Computed values

When LaY2O4 (Cmcm, no. 63) (-0.75% biaxial strain parallel to (001)) is calculated with PBEsol, the mean atomic volume is 14 Å³ per atom.